Calculated properties

Task: estimate the DFT (PBEsol) result for MgZn2O3 (space group P6_3mc).
Answer: volume per atom 11.9 Å3/atom

Task: estimate the MACE-MPA-0+D3(BJ) (machine-learned potential) result for LaYAl2O6 (space group R32) (strained +5.4% in shear between [1-100] and [0001]).
Answer: E_strained − E_unstrained 8.844 meV/atom and shear stress component 5.449 GPa

Q: What does DFT (PBE) give for ordered Mg0.5Zn0.5Se (space group R-3m) (uniaxial strain ε = -1% along [0001]) (remark: without LO-TO splitting)?
A: The highest optical phonon frequency at Γ is 261 cm⁻¹.

Q: What does DFT (r2SCAN) give for L12 TiZn3 (space group Pm-3m)?
A: The elastic stiffness constant C44 is 85.22 GPa, the Poisson's ratio νH in the Hill approximation is 0.315, the longitudinal sound velocity vl (polycrystalline) is 5.050 km s⁻¹, the aggregate shear-wave velocity VS is 2.624 km s⁻¹ and the Debye temperature derived from elastic moduli is 357.5 K.

Task: estimate the SevenNet-l3i5 (machine-learned potential) result for Ga6BSi2 (space group P-62m).
Answer: lowest q = 0 optical phonon frequency ν_opt (minus sign if imaginary) -51.34 cm⁻¹

Task: estimate the PET-OMat-S+D3(BJ) (machine-learned potential) result for NaRuO2 (space group R-3m) (uniaxial strain ε = -4.5% along [0001]).
Answer: lowest q = 0 optical phonon frequency ν_opt (minus sign if imaginary) 204.4 cm⁻¹

Task: estimate the DFT (PBEsol) result for AgCd2AlS4 (space group Pmn21) (+2% biaxial strain in the (001) plane).
Answer: lattice parameter along the a axis 8.208 Å, lattice parameter b 7.005 Å, c lattice constant 6.459 Å, theoretical density 4.364 g/cm^3, average nearest-neighbor distance 2.368 Å and minimum first-shell distance around S 2.263 Å

Task: estimate the DFT (PBEsol) result for TaWMoP3 (space group P-6m2) (P-6m2 ordered phase, 14% dissimilar pairs).
Answer: theoretical density 10.50 g/cm^3, average nearest-neighbor distance 2.457 Å, lattice parameter along the a axis 3.231 Å and c lattice constant 19.37 Å

Task: estimate the PW91 result for InBN2 (space group P3m1).
Answer: electron band mass 0.16 m_0

Task: estimate the DFT (PBE) result for Sc2AlGaN4 (space group P-1) (P-1 ordered phase, 80% dissimilar pairs).
Answer: theoretical density 4.828 g/cm^3, average nearest-neighbor distance 2.122 Å, lattice parameter along the a axis 5.341 Å, lattice parameter b 6.171 Å and c lattice constant 6.183 Å

Task: estimate the CHGNet 0.3.0+D3(BJ) (machine-learned potential) result for SrHfO3 (space group P4/mbm).
Answer: volume per atom 13.7 Å3/atom

Q: What does GFN1-xTB (tight binding) give for MgTi2O4 (space group Fd-3m) (-1.6% biaxial strain in the (001) plane)?
A: The electronic DOS in a window of about ±0.4 eV centered on the Fermi energy is 0.936 states/eV per atom, the E_strained − E_unstrained is 1.063 meV/atom and the average in-plane stress (σxx + σyy)/2 (tensile > 0) is -1.456 GPa.

Task: estimate the MACE-MPA-0 (machine-learned potential) result for La4MgOS6 (space group P6_3mc) (uniaxial strain ε = +1% along [0001]).
Answer: volume per atom 22.5 Å3/atom

Task: estimate the PBE+U result for BaMn2Nb2O9 (space group Cmc2_1).
Answer: net magnetic moment μ 0.57 μ_B/atom

Q: What does DFT (PBEsol) give for Fe2CoAu (space group P4/mmm) (biaxially strained by -4.5% in the (110) plane, cell otherwise fixed)?
A: The electronic DOS in a window of about ±0.2 eV centered on the Fermi energy is 0.883 states/eV per atom, the average electron speed at the Fermi level is 2.938 10⁵ m/s, the spin polarization ratio near the Fermi energy is -61.08 % and the highest spin moment of any atom is 2.561 Bohr magnetons.

Task: estimate the PET-OMat-S (machine-learned potential) result for TaWNi6 (space group P-6m2).
Answer: bulk modulus B 236 GPa

Task: estimate the DFT (PBEsol) result for B3As2Sb (space group P3m1) (uniaxial strain ε = -1.6% along [0001]) (remark: without LO-TO splitting).
Answer: highest optical phonon frequency at Γ 713 cm⁻¹

Q: What does DFT (PBE) give for In3AlP3Sb (space group Amm2) (remark: without LO-TO splitting)?
A: The highest optical phonon frequency at Γ is 392 cm⁻¹.

Task: estimate the DFT (PBE) result for Hf3TaC4 (space group Pm-3m).
Answer: volume per atom 12.2 Å3/atom

Task: estimate the DFT (PBE) result for a sheet of VZrSe4 (+3.6% biaxial strain in its plane).
Answer: WF 5.62 eV

Task: estimate the DFT (PBEsol) result for MoCr2Si6 (space group C222) (under biaxial strain of -2.4% in the (001) plane).
Answer: calculated lowest direct bandgap 0.569 eV

Q: What does SevenNet-l3i5 (machine-learned potential) give for TiSiO4 (space group P2) (+3% uniaxial strain along [001], other dimensions held) (remark: without LO-TO splitting)?
A: The highest optical phonon frequency at Γ is 1069 cm⁻¹.

Task: estimate the DFT (PBE) result for ordered Sc0.8In0.2N (space group R-3m) (under biaxial strain of -2% in the (0001) plane).
Answer: calculated E_gap 0.34 eV

Task: estimate the DFT (PBEsol) result for ordered Sc0.75In0.25N (space group Cmmm) (under biaxial strain of +1.2% in the (001) plane).
Answer: electron band mass 0.28 m_0

Q: What does MACE-MPA-0 (machine-learned potential) give for ordered Ta0.75Nb0.25Ru (space group I4/mmm)?
A: The formation energy is -0.30 eV atom⁻¹.

Task: estimate the DFT (PBEsol) result for Pb2ZrTiO6 (space group R3m) (under biaxial strain of +1.6% in the (0001) plane) (remark: doubtful).
Answer: electron band mass 1.35 m_0

Q: What does GFN1-xTB (tight binding) give for Ga3AlN4 (space group Cm) (+3% biaxial strain in the (100) plane, other dimensions held)?
A: The E_strained − E_unstrained is 15.93 meV/atom and the average in-plane stress (σxx + σyy)/2 (tensile > 0) is 6.194 GPa.

Task: estimate the DFT (r2SCAN) result for Cr2Tl (space group I4/mmm).
Answer: volume per atom 14.9 Å3/atom

Q: What does DFT (PBE) give for AuCuCd2Pb2 (space group F222) (uniaxial strain ε = -3% along [001]) (remark: doubtful)?
A: The average Poisson strain is 1.134 %.

Q: What does PET-OMAD-S (machine-learned potential) give for NaMg14Nb (space group P-6m2)?
A: The volume per atom is 22.0 Å3/atom.

Q: What does PBE+D3(BJ) give for Hf2ZrVSe8 (space group P-3m1) (under biaxial strain of +2% in the (0001) plane)?
A: The volume per atom is 23.6 Å3/atom.

Task: estimate the DFT (r2SCAN) result for HfZr2CN2 (space group I4mm).
Answer: electronic DOS in a window of about ±0.2 eV centered on the Fermi energy 0.250 states/eV per atom